orthorhombic C4 N3 Na4 P1 in #42
functional: r²SCAN
remark: doubtful: the cell and its end members may not have kept one structure
excess enthalpy over a mechanical mixture of Pmmn NaCN and Pmmn NaCP: 56.26 meV/atom